DFT results

According to LDA, MoAl₅ (space group P6₃22) has an average DOS within approximately ±0.4 eV of the Fermi level of 0.190 states/eV per atom.
At the PBEsol level, neutral Y on the Mg site (YMg) in MgY₄AuZn₂ (space group R3̄m) (32-atom host supercell) shows an average DOS within approximately ±0.4 eV of the Fermi level of 0.904 states/eV per atom.
According to PBEsol, Ca2ZrPd9 (space group P4/mmm) has an average DOS within approximately ±0.4 eV of the Fermi level of 0.689 states/eV per atom.
According to r2SCAN, S substituting for C in V4ZnGeC2 (space group P-6m2) (1 in 8) has an average DOS within approximately ±0.4 eV of the Fermi level of 0.628 states/eV per atom.
At the rSCAN level, hexagonal TiB₂ shows an average DOS within approximately ±0.4 eV of the Fermi level of 0.136 states/eV per atom.
At the AM05 level, HfCoSi (space group Pnma) shows an average DOS within approximately ±0.4 eV of the Fermi level of 0.688 states/eV per atom.
According to HSE06, vanadium at the W position (next to 4 Ti and 10 W) in Ti₂W₇ (space group P3̄m1) (substituted fraction x = 1/28) has an average DOS within approximately ±0.4 eV of the Fermi level of 0.601 states/eV per atom.
At the WC level, a neutral vacancy on the Ni sublattice (VNi) (11-fold site) in LaPdNi₄ (space group Cmmm) (36-atom host supercell) shows an average DOS within approximately ±0.4 eV of the Fermi level of 1.256 states/eV per atom, a spin polarization near the Fermi level of -29.32 %, a net spin magnetisation per cell of 6.558 μB and a largest on-site spin moment of 0.314 μB.